When Mo<sub>Al</sub> in alpha-alumina (charge +1, spin 1, about C1 symmetry, nucleus: Al with 6 O at 1.83 to 1.99 Å, 3.54 Å from the atom with the most spin, mean of 2 alike) is calculated with HSE06 hybrid DFT, the aluminum-27 nuclear quadrupole coupling eQV_zz/h is 2.80 MHz, the η<sub>Q</sub> is 0.85, the Voronoi spin population of the atom is 0.004 electrons, the N<sub>s</sub>↑ − N<sub>s</sub>↓ in the atom's PAW sphere is 0.001 electrons, the p-orbital spin population in the atom's PAW sphere is 0.002 electrons and the d-orbital spin population in the atom's PAW sphere is 0.001 electrons.
We ran r2SCAN on HSE06 geometries on C on N's site next to Zr on Al's site in wurtzite AlN in P63mc (charge -1, spin 1/2, about Cs symmetry, nucleus: Al with 4 N at 1.87 to 1.93 Å, 2.91 Å from the atom with the most spin, mean of 2 alike) and found that its aluminum-27 nuclear quadrupole coupling eQV_zz/h is -2.61 MHz and its Voronoi spin population of the atom is 0.053 electrons.